Relaxed structures from a DFT study of the aqueous cleavage of the Ga-As bond of Ga(OH)2(H2O)-AsH2 (a cluster model of GaAs) by H3PO4; 4 further explicit waters

They can include metastable forms and fragments. Learned potentials proposed many of the starting structures.

An intermediate (1 As, 1 Ga, 17 H, 11 O and 1 P atoms, singlet), relaxed in B3LYP-D4 in a continuum of water:
31
pbc="F F F"
O 2 -0.628 -2.394
Ga 0.604 -0.264 -1.193
O 0.122 1.517 -2.152
O 1.927 0.761 -0.007
As -1.25 -1.558 -2.608
O -1.599 -0.077 2.426
P -1.064 0.945 1.303
O -0.827 0.071 0.042
O 0.264 1.541 1.779
O -2.169 1.948 1.086
O 1.826 0.156 3.488
O 0.993 -1.996 -0.107
O 0.424 -1.906 2.501
O -2.257 2.477 -1.546
H 1.673 -1.097 -3.174
H -0.795 1.89 -1.96
H 2.365 1.488 -0.476
H 1.381 1.174 0.745
H -2.421 -0.746 -3.101
H -2.002 -2.677 -1.934
H -0.972 -0.835 2.547
H 0.216 1.47 -3.117
H 1.908 -2.304 -0.21
H 1.616 0.375 4.408
H -0.888 -2.256 -3.896
H 0.442 -2.736 3.001
H 0.801 -1.975 0.875
H 1.035 -1.273 2.967
H 1.242 0.742 2.937
H -2.283 2.337 -0.557
H -2.312 3.436 -1.672

The products' complex (1 As, 1 Ga, 17 H, 11 O and 1 P atoms, singlet), relaxed in B3LYP-D4 in a continuum of water:
31
pbc="F F F"
O 3.187 -0.535 -0.931
Ga 1.457 -0.055 -0.397
O 1.525 1.72 -1.453
O 1.303 -1.815 0.65
As -2.393 -2.16 -1.034
O -2.082 0.19 1.869
P -1.154 1.213 0.992
O -0.372 0.299 0.016
O -0.232 1.839 2.018
O -2.067 2.145 0.234
O 0.67 -1.027 -2.077
O 2.06 0.931 1.313
O -0.348 -1.84 2.707
O -0.834 2.708 -2.083
H 3.771 0.236 -0.961
H 0.632 2.108 -1.723
H 2.164 -2.143 0.955
H 0.692 -1.81 1.451
H -3.369 -1.024 -0.76
H -2.31 -2.589 0.422
H -2.756 -0.262 1.331
H 2.063 1.666 -2.258
H 2.705 1.635 1.136
H -0.207 -1.44 -1.907
H -3.484 -3.163 -1.384
H 0.085 -1.556 3.526
H 1.231 1.378 1.702
H -1.011 -1.141 2.512
H 1.241 -1.734 -2.42
H -1.355 2.556 -1.244
H -0.811 3.669 -2.201
